Computed values

DD-r²SCAN predicts that a Mg-on-Si substitution paired with interstitial C (Mg(Si)–Cᵢ) in 4H-SiC (cubic-like Si lattice site (k), N↑ − N↓ = 0 at charge +2 and 1 at charge +1 (moments in μB), local-minimum but not lowest-energy structure at charge +1) (remark: the same atoms are lower as another defect) has an offset ΔQ of the potential energy curve minima for charge states +2 and +1 of 1.34 amu^½ Å and a ΔR_max between charge states +2 and +1 of 0.16 angstrom.

HSE gives oxygen interstitial near the heterointerface of an amorphous ZrO₂ film on amorphous Al₂O₃ (in amorphous Al₂O₃, 2.6 Å away from interface 2, relaxed coordination 2 × Al + 1 × O in charge state +2 and 3 × Al in charge state -2) (remark: one site in one model; this method missed its lab check; includes rebonding) a total mass-weighted displacement, +2/0 of 12.6 amu^½ Å.

r²SCAN predicts that La on Zr's site in HfZrO4 [Pc] (net spin 1 μB at charge 0 and 0 μB at charge -1) (remark: the same atoms are lower as another defect) has an offset ΔQ of the potential energy curve minima for charge states 0 and -1 of 2.53 amu^½ Å and a ΔR_max between charge states 0 and -1 of 0.20 angstrom.

HSE predicts that a vacancy of O next to a vacancy of O in α-quartz SiO2 [P3221] (net spin 1 μB at charge +1 and 0 μB at charge 0, in a metastable form at charge +1) (remark: one charge is never the lowest (negative U)) has an offset ΔQ of the potential energy curve minima for charge states +1 and 0 of 2.53 amu^½ Å and a ΔR_max between charge states +1 and 0 of 0.26 angstrom.

r²SCAN predicts that Au on Si's site next to Ga on Si's site in diamond cubic Si [Fd-3m] (net spin 2 μB at charge 0 and 1 μB at charge -1) (remark: the spin is unsure) has an offset ΔQ of the potential energy curve minima for charge states 0 and -1 of 2.18 amu^½ Å and a ΔR_max between charge states 0 and -1 of 0.11 angstrom.

DD-r²SCAN gives a N-on-As substitution paired with H in an interstitial position (N(As)–Hᵢ) in zinc-blende GaAs [No. 216] (μ_tot(q = +1) = 0 μB, μ_tot(q = 0) = 1 μB) an offset ΔQ of the potential energy curve minima for charge states +1 and 0 of 3.98 amu^½ Å and a ΔR_max between charge states +1 and 0 of 0.44 angstrom.

DD-r²SCAN predicts that a Sb-on-In substitution (Sb(In)) in ZB InP (μ_tot(q = +2) = 0 μB, μ_tot(q = +1) = 1 μB) has an offset ΔQ of the potential energy curve minima for charge states +2 and +1 of 1.90 amu^½ Å and a ΔR_max between charge states +2 and +1 of 0.11 angstrom.

r²SCAN gives a Sn-on-Ga substitution paired with a Zn vacancy (Sn(Ga)–V(Zn)) in monoclinic InGaZnO₄ [No. 10] (cation-ordered cell, M = 1 μB at charge +2, M = 0 μB at charge +1) (remark: one charge is never the lowest (negative U)) an offset ΔQ of the potential energy curve minima for charge states +2 and +1 of 3.40 amu^½ Å and a ΔR_max between charge states +2 and +1 of 0.30 angstrom.

HSE predicts that a near-interface V_Ge for HfO₂/SiO₂ on Si₀.₇₅Ge₀.₂₅(001) with the in-plane lattice constant of Si (distance 1.7 Å into Si₀.₇₅Ge₀.₂₅ from interface 4, (001) lower face of Si₀.₇₅Ge₀.₂₅ meeting SiO₂, site coordinated by 4 Si) (remark: one site in one model; one charge is only metastable; the defect moves or rebonds away from this site; includes a wider rearrangement of the stack; this method missed its lab check; includes rebonding) has a total mass-weighted displacement, 0/-2 of 10.9 amu^½ Å.

HSE gives a Sn-on-Hf substitution (Sn(Hf)) in tetragonal HfSiO₄ [No. 141] (μ_tot(q = 0) = 0 μB, μ_tot(q = -1) = 1 μB) (remark: one charge is never the lowest (negative U)) an offset ΔQ of the potential energy curve minima for charge states 0 and -1 of 2.02 amu^½ Å and a ΔR_max between charge states 0 and -1 of 0.12 angstrom.

HSE gives H in an interstitial position (Hᵢ) in zinc-blende ZnS (μ_tot(q = +1) = 0 μB, μ_tot(q = 0) = 1 μB) (remark: one charge is never the lowest (negative U)) an offset ΔQ of the potential energy curve minima for charge states +1 and 0 of 7.70 amu^½ Å and a ΔR_max between charge states +1 and 0 of 2.27 angstrom.

r²SCAN gives a C-on-N substitution paired with a N vacancy (C(N)–V(N)) in beta-Si₃N₄ (at N sites with 3 Si neighbors (average 1.73 Å) and 3 Si neighbors (average 1.74 Å), spin moment 0 μB in the +2 charge state and 1 μB in the +1 charge state, with the +1 charge state in a metastable structure) (remark: one charge is never the lowest (negative U)) an offset ΔQ of the potential energy curve minima for charge states +2 and +1 of 4.06 amu^½ Å and a ΔR_max between charge states +2 and +1 of 0.53 angstrom.